Computed values

| compound | symmetry | system | method | remark | surface energy σ [J/m^2] | measured |
|---|---|---|---|---|---|---|
| HInO2(100) | Pmn2_1, no. 31 | 16.7 Å thick film | PBE+D3 | doubtful: it includes the strain energy of another functional's geometry | 1.32 | - |
| NiPdCoFe3(010) | Cm, no. 8 | 7.2 Å thick film | DFT-r2SCAN | doubtful: it includes the strain energy of another functional's geometry | 2.26 | - |
| InLi(110) | Pm-3m, no. 221 | 18.9 Å thick film | DFT (LDA) | doubtful: it includes the strain energy of another functional's geometry | 0.63 | - |
| Pd(110) | - | 9.6 Å thick film | EAM (force field) | - | 1.48 | Pd (fcc, Fm-3m): mean surface energy = 2.1 J/m² |